Simulation summary

[DFT-HSE06] niobium monoxide in Pm-3m, (110) in-plane biaxial strain of +3%, no out-of-plane cell relaxation: min. optical phonon freq. at Γ (imag. as negative) = 87.65 cm^-1
[rigid-ion Morse (force field)] NiZrO3 in R-3, +0.5% (10-10) biaxial strain: min. optical phonon freq. at Γ (imag. as negative) = 147.8 cm^-1
[DFT-PBEsol] NbB3 in R-3m, using the MoB3 cell parameters: min. optical phonon freq. at Γ (imag. as negative) = 252.4 cm^-1
[DFT-HSE06] TiNb2CN2 in P-3m1: min. optical phonon freq. at Γ (imag. as negative) = 154.2 cm^-1
[r2SCAN+D3(BJ)] ruthenium tetroxide in I-42m: min. optical phonon freq. at Γ (imag. as negative) = 101.8 cm^-1
[DFT-HSE06] CaLa2GeN in P4/mmm: min. optical phonon freq. at Γ (imag. as negative) = 76.08 cm^-1
[DFT-PBEsol] Pt2Ag5 in C2/m: min. optical phonon freq. at Γ (imag. as negative) = 86.21 cm^-1
[DFT-HSE06] Ti4WCo3 in P4/mmm: min. optical phonon freq. at Γ (imag. as negative) = 76.21 cm^-1